* Ti2TaAl3 (space group Cmmm), (010) surface, 11.9 Å film: r²SCAN+SOC surface formation energy 1.72 J m⁻²
* HfPtAl (space group P6̄2m, no. 189), Ag_Pt center (next to 3 Al and 6 Hf), 1 out of 9: GGA-PBEsol energy of substitution 2.39 eV
* NaInSe₂ (space group R3̄m, no. 166), (112̄0) surface plane, t_film = 7.9 Å: r2SCAN meta-GGA surface formation energy 0.33 J m⁻²
* Ru4Rh3Co5 (space group P3m1), Pt substituting for Rh (site 1 of 3), 8.33% Pt: r2SCAN meta-GGA unit cell dimension a 2.652 Å, c 24.94 Å, average distance from the dopant site to its 12 nearest neighbors 2.665 Å, change in average atomic volume 0.260 %
* Sc4Ir2Rh (space group R-3m), (0001) surface, 7.3 Å film: HSE06 hybrid DFT (remark: doubtful: it includes the strain energy of another functional's geometry) surface formation energy 1.17 J m⁻²
* YSc₂Zn (space group P4/mmm, no. 123), Bᵢ⁰ center, cell size N_atoms = 32: HSE06 hybrid DFT mean density of states in a window of roughly ±0.4 eV centred on EF 0.844 states/eV per atom
* NbSn₃S₈, atomically thin sheet: HSE06 hybrid DFT mean density of states in a window of roughly ±0.4 eV centred on EF 0.137 states/eV per atom
* CaMgCu (space group P4/nmm, no. 129), Au_Cu center, Au doping level: 12.5%: r2SCAN meta-GGA (remark: doubtful: the k-mesh, or the interpolation on it, may be too coarse) unit cell dimension a 4.263 Å, c 7.653 Å, average distance from the dopant site to its 4 nearest neighbors 2.808 Å
* Sr₂NiO₃Cl (space group P4/nmm, no. 129): r²SCAN+rVV10 net magnetic moment μ 0.14 μB/atom
* Ag₂PdCoF₆ (space group P1̄, no. 2): r2SCAN meta-GGA (remark: doubtful) electron band mass 3.14 m_0
* BaPdZnSb₂ (space group P4/nmm, no. 129): HSE06 hybrid DFT mean density of states in a window of roughly ±0.2 eV centred on EF 0.271 states/eV per atom
* LaAg₂Sn₂ (space group I4/mmm, no. 139), (100) surface plane, t_film = 4.5 Å: HSE12 vacuum work function 4.09 eV
* Ta4GaTe3SeS4 (space group R3m): HSE06 hybrid DFT (remark: doubtful: the cell and its end members may not have kept one structure) formation energy referenced to the F4̄3m phases of Ta₄GaTe₄S₄ and Ta₄GaSe₄S₄ 5.325 meV per atom
* HfNb2Mo (space group F-43m), Ta substituting for Hf, 1 in 8: r2SCAN meta-GGA mean density of states in a window of roughly ±0.4 eV centred on EF 1.309 states/eV per atom
* Sr₂Ir₂CuSi₃ (space group Amm2, no. 38), Si_Cu⁰ center, cell size N_atoms = 32: HSE06 hybrid DFT mean density of states in a window of roughly ±0.4 eV centred on EF 0.286 states/eV per atom
* Sr₃AsSb (space group Pmmn, no. 59), S_As center, 1 out of 6: r2SCAN meta-GGA M_tot per cell 0.999 Bohr magnetons, maximum atom-resolved spin moment 0.042 Bohr magnetons